Relaxed structures from a DFT study of the solute Ge on the (110) surface of Mo (Im-3m); unreconstructed, with the step along [1-11], on the vicinal (5 4 -1) surface with terraces 11.5 Å wide, one Ge per 8.1 Å of step

They can include metastable forms, forms that only their symmetry keeps from distorting, and reference structures, such as a clean host or a free molecule. Many lattices were held, and may come from another functional.

A slab (1 Ge and 68 Mo atoms), relaxed in PBEsol with the first 33 atoms held:
69
Lattice="8.1268 0 0 0 11.7039 0 0 0 24.6" pbc="T T F"
Mo 0.903 7.524 5.491
Mo 3.612 7.524 5.491
Mo 6.321 7.524 5.491
Mo 1.806 10.032 5.973
Mo 4.515 10.032 5.973
Mo 7.224 10.032 5.973
Mo 0 0.836 6.456
Mo 2.709 0.836 6.456
Mo 5.418 0.836 6.456
Mo 0.903 3.344 6.939
Mo 3.612 3.344 6.939
Mo 6.321 3.344 6.939
Mo 1.806 5.852 7.421
Mo 4.515 5.852 7.421
Mo 7.224 5.852 7.421
Mo 0 8.36 7.904
Mo 2.709 8.36 7.904
Mo 5.418 8.36 7.904
Mo 0.903 10.868 8.387
Mo 3.612 10.868 8.387
Mo 6.321 10.868 8.387
Mo 1.806 1.672 8.869
Mo 4.515 1.672 8.869
Mo 7.224 1.672 8.869
Mo 0 4.18 9.352
Mo 2.709 4.18 9.352
Mo 5.418 4.18 9.352
Mo 0.903 6.688 9.835
Mo 3.612 6.688 9.835
Mo 6.321 6.688 9.835
Mo 1.806 9.196 10.317
Mo 4.515 9.196 10.317
Mo 7.224 9.196 10.317
Mo 0 0.007 10.779
Mo 2.71 0.009 10.787
Mo 5.413 0.004 10.784
Mo 0.888 2.532 11.256
Mo 3.588 2.522 11.264
Mo 6.304 2.521 11.261
Mo 7.188 5.048 11.793
Mo 1.771 5.056 11.79
Mo 4.481 5.051 11.791
Mo 2.666 7.549 12.28
Mo 5.376 7.542 12.27
Mo 8.081 7.544 12.277
Mo 0.9 10.045 12.702
Mo 3.602 10.041 12.725
Mo 6.333 10.051 12.743
Mo 1.783 0.828 13.203
Mo 4.509 0.833 13.2
Mo 7.215 0.843 13.176
Mo 5.391 3.341 13.686
Mo 2.681 3.367 13.694
Mo 8.106 3.359 13.685
Mo 0.899 5.887 14.226
Mo 3.605 5.895 14.226
Mo 6.325 5.869 14.221
Mo 1.804 8.417 14.589
Mo 4.508 8.39 14.563
Mo 7.209 8.373 14.556
Mo 2.701 10.933 15.041
Mo 5.39 10.878 15.036
Ge 8.108 10.842 15.28
Mo 6.355 1.605 15.499
Mo 0.958 1.678 15.484
Mo 3.638 1.66 15.506
Mo 1.8 4.119 15.94
Mo 4.538 4.066 15.907
Mo 7.255 4.068 15.914

A slab (1 Ge and 68 Mo atoms), relaxed in PBEsol with the first 33 atoms held:
69
Lattice="8.1268 0 0 0 11.7039 0 0 0 24.6" pbc="T T F"
Mo 0.903 7.524 5.491
Mo 3.612 7.524 5.491
Mo 6.321 7.524 5.491
Mo 1.806 10.032 5.973
Mo 4.515 10.032 5.973
Mo 7.224 10.032 5.973
Mo 0 0.836 6.456
Mo 2.709 0.836 6.456
Mo 5.418 0.836 6.456
Mo 0.903 3.344 6.939
Mo 3.612 3.344 6.939
Mo 6.321 3.344 6.939
Mo 1.806 5.852 7.421
Mo 4.515 5.852 7.421
Mo 7.224 5.852 7.421
Mo 0 8.36 7.904
Mo 2.709 8.36 7.904
Mo 5.418 8.36 7.904
Mo 0.903 10.868 8.387
Mo 3.612 10.868 8.387
Mo 6.321 10.868 8.387
Mo 1.806 1.672 8.869
Mo 4.515 1.672 8.869
Mo 7.224 1.672 8.869
Mo 0 4.18 9.352
Mo 2.709 4.18 9.352
Mo 5.418 4.18 9.352
Mo 0.903 6.688 9.835
Mo 3.612 6.688 9.835
Mo 6.321 6.688 9.835
Mo 1.806 9.196 10.317
Mo 4.515 9.196 10.317
Mo 7.224 9.196 10.317
Mo 0.001 0.004 10.799
Mo 2.711 0.002 10.789
Mo 5.424 0.004 10.795
Mo 0.888 2.524 11.253
Mo 3.599 2.519 11.257
Mo 6.304 2.525 11.258
Mo 4.467 5.043 11.776
Mo 7.196 5.049 11.782
Mo 1.766 5.05 11.78
Mo 2.665 7.529 12.274
Mo 5.375 7.535 12.271
Mo 8.094 7.534 12.263
Mo 0.902 10.048 12.73
Mo 3.613 10.041 12.725
Mo 6.319 10.019 12.73
Mo 1.813 0.839 13.212
Mo 4.523 0.834 13.204
Mo 7.228 0.853 13.213
Mo 2.682 3.351 13.659
Mo 5.386 3.36 13.676
Mo 8.108 3.379 13.672
Mo 3.547 5.874 14.222
Mo 6.229 5.872 14.187
Ge 0.783 6.042 14.507
Mo 4.535 8.389 14.588
Mo 7.245 8.365 14.579
Mo 1.874 8.468 14.573
Mo 5.421 10.877 15.043
Mo 8.119 10.897 15.042
Mo 2.708 10.896 15.069
Mo 0.96 1.677 15.529
Mo 3.646 1.665 15.516
Mo 6.361 1.692 15.508
Mo 1.853 4.048 15.901
Mo 4.51 4.071 15.918
Mo 7.237 4.144 15.865

A slab (1 Ge and 68 Mo atoms), relaxed in PBEsol with the first 33 atoms held:
69
Lattice="8.1268 0 0 0 11.7039 0 0 0 24.6" pbc="T T F"
Mo 0.903 7.524 5.491
Mo 3.612 7.524 5.491
Mo 6.321 7.524 5.491
Mo 1.806 10.032 5.973
Mo 4.515 10.032 5.973
Mo 7.224 10.032 5.973
Mo 0 0.836 6.456
Mo 2.709 0.836 6.456
Mo 5.418 0.836 6.456
Mo 0.903 3.344 6.939
Mo 3.612 3.344 6.939
Mo 6.321 3.344 6.939
Mo 1.806 5.852 7.421
Mo 4.515 5.852 7.421
Mo 7.224 5.852 7.421
Mo 0 8.36 7.904
Mo 2.709 8.36 7.904
Mo 5.418 8.36 7.904
Mo 0.903 10.868 8.387
Mo 3.612 10.868 8.387
Mo 6.321 10.868 8.387
Mo 1.806 1.672 8.869
Mo 4.515 1.672 8.869
Mo 7.224 1.672 8.869
Mo 0 4.18 9.352
Mo 2.709 4.18 9.352
Mo 5.418 4.18 9.352
Mo 0.903 6.688 9.835
Mo 3.612 6.688 9.835
Mo 6.321 6.688 9.835
Mo 1.806 9.196 10.317
Mo 4.515 9.196 10.317
Mo 7.224 9.196 10.317
Mo -0.001 0.001 10.794
Mo 2.708 0.004 10.798
Mo 5.411 0.009 10.796
Mo 0.882 2.519 11.253
Mo 3.588 2.527 11.264
Mo 6.303 2.529 11.27
Mo 1.767 5.051 11.78
Mo 4.478 5.052 11.788
Mo 7.186 5.05 11.779
Mo 2.672 7.537 12.275
Mo 5.368 7.537 12.28
Mo 8.09 7.545 12.267
Mo 0.888 10.032 12.731
Mo 3.602 10.04 12.735
Mo 6.31 10.036 12.738
Mo 1.796 0.831 13.211
Mo 4.51 0.842 13.214
Mo 7.217 0.833 13.209
Mo 2.703 3.333 13.627
Mo 0.001 3.364 13.693
Mo 5.398 3.358 13.683
Mo 3.573 5.841 14.249
Mo 0.868 5.887 14.202
Mo 6.313 5.878 14.211
Mo 1.81 8.38 14.574
Mo 4.526 8.382 14.573
Mo 7.232 8.374 14.585
Mo 2.702 10.899 15.035
Mo 5.404 10.91 15.065
Mo 8.112 10.884 15.061
Mo 0.88 1.643 15.488
Mo 3.601 1.727 15.522
Mo 6.336 1.678 15.497
Mo 4.547 4.1 15.883
Mo 7.282 4.095 15.876
Ge 1.862 4.155 16.041

A slab (1 Ge and 69 Mo atoms), relaxed in PBEsol with the first 33 atoms held:
70
Lattice="8.1268 0 0 0 11.7039 0 0 0 24.6" pbc="T T F"
Mo 0.903 7.524 5.491
Mo 3.612 7.524 5.491
Mo 6.321 7.524 5.491
Mo 1.806 10.032 5.973
Mo 4.515 10.032 5.973
Mo 7.224 10.032 5.973
Mo 0 0.836 6.456
Mo 2.709 0.836 6.456
Mo 5.418 0.836 6.456
Mo 0.903 3.344 6.939
Mo 3.612 3.344 6.939
Mo 6.321 3.344 6.939
Mo 1.806 5.852 7.421
Mo 4.515 5.852 7.421
Mo 7.224 5.852 7.421
Mo 0 8.36 7.904
Mo 2.709 8.36 7.904
Mo 5.418 8.36 7.904
Mo 0.903 10.868 8.387
Mo 3.612 10.868 8.387
Mo 6.321 10.868 8.387
Mo 1.806 1.672 8.869
Mo 4.515 1.672 8.869
Mo 7.224 1.672 8.869
Mo 0 4.18 9.352
Mo 2.709 4.18 9.352
Mo 5.418 4.18 9.352
Mo 0.903 6.688 9.835
Mo 3.612 6.688 9.835
Mo 6.321 6.688 9.835
Mo 1.806 9.196 10.317
Mo 4.515 9.196 10.317
Mo 7.224 9.196 10.317
Mo 2.706 0.003 10.8
Mo 5.413 0.002 10.802
Mo 8.122 0.001 10.802
Mo 0.885 2.525 11.268
Mo 3.59 2.523 11.267
Mo 6.303 2.523 11.269
Mo 1.77 5.045 11.783
Mo 4.491 5.037 11.758
Mo 7.198 5.051 11.793
Mo 2.671 7.553 12.263
Mo 5.385 7.552 12.268
Mo 8.099 7.56 12.276
Mo 6.296 10.028 12.749
Mo 0.882 10.053 12.725
Mo 3.593 10.031 12.752
Mo 1.804 0.834 13.223
Mo 4.511 0.843 13.22
Mo 7.218 0.837 13.218
Mo 2.68 3.348 13.69
Mo 8.099 3.344 13.699
Mo 5.399 3.354 13.689
Mo 3.665 5.842 14.103
Mo 6.354 5.88 14.204
Mo 0.906 5.889 14.251
Mo 4.512 8.345 14.648
Mo 1.819 8.386 14.643
Mo 7.219 8.369 14.584
Mo 2.712 10.888 15.061
Mo 5.398 10.893 15.052
Mo 8.122 10.899 15.051
Mo 0.904 1.652 15.527
Mo 3.629 1.718 15.524
Mo 6.318 1.694 15.531
Mo 1.794 4.133 15.938
Mo 7.208 4.111 15.93
Mo 4.514 4.202 15.94
Ge 2.658 6.599 16.36

A slab (1 Ge and 69 Mo atoms), relaxed in PBEsol with the first 33 atoms held:
70
Lattice="8.1268 0 0 0 11.7039 0 0 0 24.6" pbc="T T F"
Mo 0.903 7.524 5.491
Mo 3.612 7.524 5.491
Mo 6.321 7.524 5.491
Mo 1.806 10.032 5.973
Mo 4.515 10.032 5.973
Mo 7.224 10.032 5.973
Mo 0 0.836 6.456
Mo 2.709 0.836 6.456
Mo 5.418 0.836 6.456
Mo 0.903 3.344 6.939
Mo 3.612 3.344 6.939
Mo 6.321 3.344 6.939
Mo 1.806 5.852 7.421
Mo 4.515 5.852 7.421
Mo 7.224 5.852 7.421
Mo 0 8.36 7.904
Mo 2.709 8.36 7.904
Mo 5.418 8.36 7.904
Mo 0.903 10.868 8.387
Mo 3.612 10.868 8.387
Mo 6.321 10.868 8.387
Mo 1.806 1.672 8.869
Mo 4.515 1.672 8.869
Mo 7.224 1.672 8.869
Mo 0 4.18 9.352
Mo 2.709 4.18 9.352
Mo 5.418 4.18 9.352
Mo 0.903 6.688 9.835
Mo 3.612 6.688 9.835
Mo 6.321 6.688 9.835
Mo 1.806 9.196 10.317
Mo 4.515 9.196 10.317
Mo 7.224 9.196 10.317
Mo 0.002 0.003 10.797
Mo 2.71 0.003 10.8
Mo 5.415 0 10.793
Mo 0.887 2.527 11.26
Mo 3.592 2.527 11.26
Mo 6.303 2.52 11.263
Mo 1.773 5.049 11.785
Mo 4.487 5.049 11.788
Mo 7.188 5.051 11.785
Mo 2.685 7.538 12.254
Mo 8.096 7.547 12.277
Mo 5.396 7.552 12.281
Mo 0.897 10.041 12.732
Mo 3.603 10.034 12.738
Mo 6.309 10.044 12.735
Mo 1.801 0.849 13.217
Mo 4.503 0.829 13.219
Mo 7.209 0.852 13.198
Mo 2.682 3.359 13.688
Mo 5.385 3.356 13.692
Mo 8.095 3.358 13.693
Mo 0.91 5.866 14.199
Mo 3.626 5.879 14.209
Mo 6.337 5.883 14.226
Mo 1.859 8.328 14.581
Mo 4.554 8.387 14.581
Mo 7.273 8.386 14.646
Mo 2.681 10.882 15.128
Mo 5.384 10.892 15.063
Mo 8.072 10.946 15.072
Mo 0.943 1.692 15.521
Mo 3.623 1.673 15.521
Mo 6.337 1.675 15.505
Mo 1.811 4.125 15.91
Mo 4.529 4.115 15.915
Mo 7.218 4.11 15.924
Ge 0.95 9.34 16.691
